Computed values

CH3CH2I* dissociation to CH3CHI* and H* on the Rh(111) surface at a Cp precoverage of 1.9 nm⁻², periodic surface cell of 1.57 square nanometres by r²SCAN+rVV10//rev-vdW-DF2 (remark: the same calculation in rev-vdW-DF2 missed its lab check on clean surfaces' barriers; only an estimate, as no saddle converged; the slab's lower magnetic state isn't used; a reactant or product has no intact minimum; further bonds break past the saddle) => ETS − EIS, with the adsorbed reactant as initial state 0.30 eV
dissociation of adsorbed cyclo[C(CHO)CHCHCHCH] into cyclo[C(CO)CHCHCHCH]* and H* on Ir(100) by rev-vdW-DF2 (remark: this method missed its lab check) => ETS − EIS, with the adsorbed reactant as initial state 0.66 eV
loss of one H atom from adsorbed CH3CH2OH to the Ru(0001) surface, leaving CH3CHOH* and H*, at a CH3 precoverage of 5.9 per nm², periodic surface cell of 1.02 square nanometres by RPBE//rev-vdW-DF2 (remark: the reactant is unbound in this method, so this means little) => ETS − EIS, with the adsorbed reactant as initial state 1.18 eV
N2* dissociation into 2 N* on the Al/Ru-terminated RuAl(110) surface by optB88-vdW//rev-vdW-DF2 (remark: the same calculation in rev-vdW-DF2 missed its lab check) => ETS − EIS, with the adsorbed reactant as initial state 1.90 eV, transition-state energy relative to the gas-phase reactant 0.99 eV